{"formula": "dried amorphous SiO2 with strained, exposed Si sites, 1.4 free OH/nm² and adsorbed NF3", "case": "coverage 0.69 per nm², reacted: split into NOF (with O from the surface, unbound) and 2 × F (on Si), 2 F-N bonds opened", "xc": "RPBE-D3//r2SCAN+rVV10", "remark": "the same calculation in r2SCAN+rVV10 missed its lab check; one small patch, and a learned potential made the glass; the surface is metastable, as it has a lower form; other products may be lower", "adsorption energy with surface reaction, referenced to the gas-phase molecule (exothermic negative) [eV]": -5.16}
{"formula": "gas-phase reaction Hf(OtBu)4 → Hf(OtBu)3 + OtBu", "xc": "PBE0-D3(BJ)", "remark": "not checked against measurements", "enthalpy of bond dissociation at 298 K [kJ/mol]": 482.9, "ΔS(298 K, 1 bar) for the reaction [J/(mol K)]": 187}
{"formula": "a-InGaZnO4 obtained at a quenching rate of 270 K ps⁻¹", "case": "In atom (bonded to 6 O; 2.75 Å from the defect) at interstitial H (charge -1; as a hydroxyl; nearest metals Ga at 2.5 Å, Zn at 2.6 Å, Zn at 2.7 Å, In at 2.7 Å and Zn at 2.8 Å)", "xc": "r2SCAN meta-GGA", "remark": "not checked against measurements; a learned potential made the glass; it may ionize in a larger cell; metals trap two of the electrons, and in HSE06 such forms are almost never as stable as charge +1; includes a lasting rearrangement of the glass; without the cell's charged background, about 0.2 eV higher per unit of positive charge; with the core hole its sign may differ", "initial-state In 1s core-level binding energy shift relative to the In average in the defect-free film [eV]": 0.37, "initial-state chemical shift of the In 1s XPS binding energy from the same atom's defect-free value [eV]": 0.42}
{"formula": "dissociative attachment process e + MoO2(NH2)2 → O⁻ + MoO(NH2)2 in the gas phase", "xc": "B2GP-PLYP-D3(BJ)//ωB97X-D3(BJ)", "remark": "not checked against measurements; a ground state's spin is unsure", "Eth (thermochemical, 0 K) [eV]": 5.56}
{"formula": "amorphous phase of In-Ga-Zn-O with 5:1:6 cation stoichiometry", "case": "Zn atom (bonded to 4 O; to 5 O without the defect; 2.61 Å from the defect) at an O vacancy (charge +2; the missing O was bonded to 2 In and 2 Zn; nearest metals In at 2.5 Å, Zn at 2.6 Å, Zn at 2.6 Å, Zn at 2.6 Å and In at 2.7 Å)", "xc": "HSE06 on r2SCAN geometries", "remark": "such values missed their lab check; a learned potential made the glass", "⁶⁷Zn NQCC (C_Q) [MHz]": 34.9}
{"formula": "IrO2/AlN/IrO2 stack in short circuit ((0001)-oriented wurtzite film, O-terminated (101) electrodes)", "case": "single-domain film, 8 cation layers, strained rutile IrO2 contacts lattice-matched to the film", "xc": "spin-polarized r2SCAN+rVV10 on geometries relaxed without spin", "remark": "the same calculation in r2SCAN+rVV10 missed its lab check; an electrode reconstructed; an interface reacted; includes any change in the interface's bonding", "change in electron Schottky barrier height on polarization reversal (P away from minus toward the electrode) [eV]": 0.42}
{"formula": "a 2-atom Pt cluster on bare MgO(100)", "case": "unreacted with the surface", "xc": "rev-vdW-DF2", "remark": "the same calculation in r2SCAN+rVV10 missed its lab check", "energy of the heaped or upright form less the flat-lying form [eV]": -0.19}
{"formula": "bare NiAl(110) surface", "case": "surface Ni atom (bonded to H, 6 Al and 4 Ni; 0.2 Å below the adsorbate-free surface's top heavy atom; one of 2 alike) beside reacted HBr (split into Br (on Al and Ni) and H (on Ni)), coverage = 1.08/nm2", "xc": "r2SCAN+rVV10", "remark": "other products may be lower", "nickel–hydrogen bond length [angstrom]": 1.68, "shortest Ni-Al bond distance [angstrom]": 2.40, "longest Ni–Al bond [angstrom]": 2.52, "shortest Ni–Ni bond length [angstrom]": 2.69, "Ni-Ni bond length (max) [angstrom]": 2.93}
{"formula": "a-Al2O3/a-SiO2 stack", "case": "Al atom (bonded to 4 O at 1.75 to 1.80 Å; 2.4 Å from the defect's centre; 4.2 Å into the amorphous Al2O3 from the interface) at an O vacancy (charge +2; 4.4 Å into the amorphous Al2O3 from the interface) in a stack", "xc": "PBEsol ΔSCF on HSE06 geometries", "remark": "atoms' shifts narrowly missed their lab check; one small model of the interface; includes a wider rearrangement of the stack; the frozen core made Al's shifts 12% off in test molecules", "final-state shift ΔEFS(Al 2p) vs. the mean line inside a-Al2O3 without the defect [eV]": -0.04}
{"formula": "RhAl", "sg": "Pm-3m", "case": "free-standing 1.05 nm thick (110) film, 5 atomic layers, 300 K, current along [1-10]", "xc": "r2SCAN meta-GGA", "remark": "not checked against measurements", "ballistic conductance per unit width at E − EF = -0.2 eV [G₀/nm]": 6.31, "ballistic conductance per unit width at E − EF = -0.1 eV [G₀/nm]": 5.82, "ballistic conductance per unit width at E − EF = +0.1 eV [G₀/nm]": 5.17, "ballistic conductance per unit width at E − EF = +0.2 eV [G₀/nm]": 5.78}
{"formula": "an interstitial O2 molecule in amorphous In-Ga-Zn oxide (In:Ga:Zn = 1:2:1)", "case": "mean over sites beside voids", "xc": "HSE06 (relaxed in HSE06)", "remark": "a learned potential made the glass; not checked against measurements, and a related check on crystals missed", "effective U parameter (correlation energy) [eV]": 0.30}
{"formula": "an isolated pair of neutral B and Ir atoms", "case": "lowest electronic state found, relative to the separate atoms", "xc": "scalar-relativistic LDA", "remark": "not checked against measurements", "pair interaction energy at an interatomic distance of 0.5 Å [eV]": 594.3, "pair interaction energy at an interatomic distance of 0.6 Å [eV]": 330.1}
{"formula": "Sn-substituted rutile TiO2 (1 Sn_Ti per 8-f.u. cell)", "case": "(110)-oriented film under -2% biaxial strain, space group C2/m, axes of the ideal rutile cell with a ≤ b, single domain, 0 K, constant strain", "xc": "DFT-LDA", "remark": "the same calculation in r2SCAN+rVV10 missed its lab check; undoped rutile TiO2 comes out much too soft", "average static dielectric constant": 73.3, "static relative permittivity along the film normal": 98.4, "total (electronic + ionic) dielectric constant along a": 76.7, "b-axis static dielectric constant": 76.7, "static dielectric constant along c": 66.6}
{"formula": "Sc(CH3NC(CH3)NCH2) adsorbed on Sc/Si-terminated ScSi(010) (axes c < a < b)", "xc": "rev-vdW-DF2", "d_min(Sc–Si), adsorbate Sc to surface Si [angstrom]": 2.59, "d_min(Sc_ads-Sc_surf) [angstrom]": 3.28, "d_min(C–Sc), adsorbate C to surface Sc [angstrom]": 2.33, "d_min(N–Sc), adsorbate N to surface Sc [angstrom]": 2.23, "r_max(Sc–N), adsorbate-internal bonds [angstrom]": 2.27, "r_max(C–N), adsorbate-internal bonds [angstrom]": 1.47}
{"formula": "adsorbate-free Ru (0001) facet", "case": "C atom (bonded to 2 H and 2 C; 3.4 Å above the adsorbate-free surface's top heavy atom) of intact adsorbed HexSH, coverage = 0.99/nm2", "xc": "PBEsol ΔSCF on r2SCAN+rVV10 geometries", "remark": "its lab check passed, but had no case like this; at best metastable, as a reacted form is lower", "C 1s core-level binding energy (CLBE, Fermi-level reference, aligned to one measured peak) [eV]": 284.69}
{"formula": "wurtzite Zn0.67Mg0.33O doped with Y (12.5% of cation sites), charge-compensated by cation vacancies (6.25% of cation sites)", "case": "stress-free, Zn23Mg16Y6O48 SQS supercell, one configuration", "xc": "HSE06 hybrid DFT", "remark": "not checked against measurements", "open-circuit LA velocity along c, vL^D [km s⁻¹]": 6.04}